{"formula": "amorphous Al2O3 with 7.2 OH groups/nm²", "case": "Ga atom (bonded to 3 Cl, and to O of the surface) of intact adsorbed GaCl3, coverage 0.90 per nm²", "xc": "r2SCAN+rVV10", "remark": "one small patch, and a learned potential made the glass; the surface is metastable, as it has a lower form; a bond of the surface opens", "shortest bond length Ga-Cl [Å]": 2.14, "longest bond length Ga-Cl [Å]": 2.18, "bond length Ga-O (to the surface) [Å]": 1.90, "height above the adsorbate-free surface's top heavy atom [Å]": 0.9}